{"formula": "bare (100) face of TiN", "case": "Al atom (bonded to H and 2 C, and to N of the surface) of intact adsorbed AlHMe2, coverage 0.86 per nm²", "xc": "PBEsol ΔSCF on r²SCAN+rVV10 geometries", "remark": "not checked against measurements", "core-level Al 2p3/2 binding-energy shift (relative to Al bonded to H and 2 C in gaseous AlHMe2, after adding the adsorbate-free surface's work function) [eV]": -3.44}
{"formula": "In in place of one Ti atom 0.4 Å below the Si/Ti-terminated TiSi(210) surface", "case": "axes b < c < a", "xc": "r²SCAN+rVV10 on rescaled rev-vdW-DF2 geometries", "remark": "the same calculation in rev-vdW-DF2 missed its lab check on pure metals", "substitutional incorporation energy (In source: gaseous InH3 minus 3/2 H2, Ti sink: crystalline Ti) [eV]": -0.34, "E_segr from a like site at 5.1 Å depth to this site (negative if exothermic) [eV]": -2.50}
{"formula": "hydroxylated α-Al2O3(0001) surface with 15.3 bridging OH groups per nm²", "case": "C atom (in a molecule with no bond to the surface; bonded to 2 H, N and C; one of 8 alike) of intact adsorbed Hf(NEt2)4, coverage 0.73 per nm²", "xc": "HSE06 ΔSCF on r²SCAN+rVV10 geometries", "remark": "its lab check passed, but had no case like this", "C 1s binding energy (referenced to the vacuum level of the adsorbate-free surface, calibrated to one measured line) [eV]": 289.97}
{"formula": "α-cristobalite SiO2(101) slab bearing 4.9 single silanols (≡Si-OH) per square nanometer of surface", "case": "band of the O-H stretch of weakly hydrogen-bonded OH bonded to Si (the lower in wavenumber of 2 such; one mode per cell) at the reacting site before the step O-H* + Hf(NEt2)4 → O-Hf(NEt2)3* + HNEt2, 1.6 nm² cell", "xc": "r²SCAN+rVV10", "remark": "not checked against measurements", "infrared intensity per cell for polarization perpendicular to the surface [km/mol]": 18}
{"formula": "pristine Mo(110)", "case": "band of the skeletal bend at CH bonded to two C and three Mo (the 3rd highest in wavenumber of 5 such; one mode per cell) at the reacting site after the step Pt(MeCp)Me3 → Pt(MeCp)Me2* + Me*, 1.1 nm² cell", "xc": "r²SCAN+rVV10", "remark": "such values missed their lab check in r2SCAN+rVV10; other bonds also changed, which the equation doesn't show; the product may have lower forms", "ω_harm [cm-1]": 441, "harmonic frequency with H replaced by D [cm-1]": 408}
{"formula": "Ru", "sg": "Fm-3m", "case": "in hydrostatic tension", "xc": "r2SCAN", "triaxial modulus 3B (three times the bulk modulus) [GPa]": 996}
{"formula": "clean iridium (111) surface", "case": "ordered monolayer of the sulfonic acid C8H18O3S (R-SO3H → RSO3* + ½ H2, R = octyl)", "xc": "optB88-vdW on rev-vdW-DF2 geometries", "remark": "this kind of calculation missed its lab check", "SAM packing density with the lowest energy per adsorbate (3.93 vs 4.49 vs 5.24) [molecules/nm²]": 3.93}
{"formula": "(Sr, Si)-codoped w-AlN with Sr on 8.33% and Si on 8.33% of cation sites", "case": "stress-free, one quasi-random Al40Sr4Si4N48 cell, lowest unconstrained path found for polarization reversal in 48 formula units", "xc": "HSE06 on r²SCAN+rVV10 geometries", "remark": "not checked against measurements", "ferroelectric switching barrier [meV per formula unit]": 76.0}